Crystal; Symmetry; Theory; Result
magnesium tin arsenide MgSn2As2; #166; the Boltzmann equation for a metal (on r2SCAN's electron-phonon coupling, with PBEsol's spin-orbit correction); "r2SCAN electron mean free path at 300 K, including any spin-orbit correction 7.7 nm; intrinsic (phonon-limited) resistivity ρ at 300 K 39.47 micro-ohm cm; r2SCAN square-wire resistivity ρ (w = 8 nm, T = 300 K, any SOC correction included) 63.6 micro-ohm cm; Drude relaxation time at 300 K (r2SCAN, with any spin-orbit correction) 9.8 fs; r2SCAN electrical resistivity anisotropy ratio (max/min, including any SOC correction) 1.34; ρ_ph(300 K) along the best-conducting direction (r2SCAN, SOC-corrected where applicable) 36.13 micro-ohm cm"
Ta4Ru intermetallic; #166; G0W0 from r2SCAN; "hot-electron lifetime at 2 eV (G0W0) 9.9 fs; electron λ_inel (2 eV, G₀W₀) 3.9 nm; electron λ_inel (5 eV, G₀W₀) 0.6 nm; quasihole lifetime at 2 eV from one-shot GW 5.9 fs; inelastic scattering length of holes at 2 eV in the G0W0 approximation 1.7 nm"
spinel Sc2ZnO4; -; r2SCAN; "lattice thermal conductivity along the a axis at 300 K from the Boltzmann transport equation with r2SCAN 15.25 W/m-K; BTE-calculated b-direction phonon thermal conductivity κ_ph at 300 K in r2SCAN 15.25 W/m-K; c-axis phonon thermal conductivity κ_ph at T = 300 K (Boltzmann transport equation, r²SCAN meta-GGA) 15.25 W/m-K; cutoff MFP giving half of the total lattice thermal conductivity at 300 K by the BTE with the r2SCAN meta-GGA 96.4 nm; isotopically pure average lattice thermal conductivity at 300 K (r2SCAN, BTE) 15.43 W/m-K; proportion of heat-carrying phonon scattering due to four-phonon interactions in an r2SCAN BTE calculation at 300 K 5.2 %"
gallium aluminum arsenide GaAl3As4; #215; HSEsol; net magnetization 0.00 μ_B/atom
double perovskite TaScCa2O6; -; Boltzmann equation in the hybrid HSE06; "fractional contribution of the wave-like channel to κ_ph at T = 300 K (BTE, HSE06 force constants) 12.03 %; lattice thermal conductivity anisotropy ratio κ_max/κ_min at 300 K (BTE, HSE06) 1.13; lowest principal lattice thermal conductivity (LTC) at 300 K from an HSE06 phonon BTE calculation 4.54 W/m-K; mean relative phonon linewidth at 300 K (HSE06) 2.3 %; average lattice thermal conductivity at 300 K from the Boltzmann transport equation (HSE06) 4.89 W/m-K"
copper magnesium indium selenide CuMg2InSe4; #82; r2SCAN; "modulus of rigidity 20 GPa; elastic modulus (E) 53 GPa"
strontium telluride Sr4Te3; #221; r2SCAN with the gap of HSE06, with independent particles; "193 nm k value of the film 1.60; film RI at 193 nm 1.79; thickness for OD 3 at 193 nm 67 nm"
Zn2PI; I-42d; r2SCAN; atomic volume 25.7 Å3/atom
SrCu9Zn2 intermetallic; #141; PBEsol; atomic volume 13.8 Å3/atom
Hf6ON2; #162; r2SCAN; minimum over directions of the r2SCAN phonon-limited resistivity ρ at 300 K 108.16 micro-ohm cm
Zn4OS3; #215; r2SCAN; bulk elastic modulus 91 GPa
lithium barium tin telluride Li2BaSnTe4; #121; HSE06; "calculated direct gap E_g^dir 1.27 eV; calculated band gap with SOC 1.26 eV; ρ_calc 4.80 g/cm3; formation energy with respect to competing phases -11 meV atom⁻¹"